Computed values

crystal	symmetry	system	method	remark	density of states within about 0.2 eV of the Fermi level [states/eV per atom]
LaRh4Sn6	I-42m	(001) surface plane, 9.6 Å thick layer	HSE06	-	0.374
MnP-type zirconium monotelluride	-	-	PBEsol	-	0.407
RbNaHgF6	P312	-	vdW-DF3-opt1	doubtful: the cell's symmetry or starting geometry may have kept it from a lower structure	1.217
Y4PtIn3	P4/mmm	(110) surface plane, 10.0 Å thick layer	HSE06	doubtful	0.482